r²SCAN gives WMoC (Pca2₁, no. 29) an E_f of -0.08 eV per atom. r2SCAN+U gives K₄MgCr₂F₁₁ (C2/c, no. 15) an E_f of -3.17 eV per atom. r²SCAN gives Ce3Co2Ge7 (Cmmm) an E_f of -0.61 eV per atom. r2SCAN+rVV10 predicts that KFeTaN₃ (Cc, no. 9) has an E_f of -0.73 eV per atom.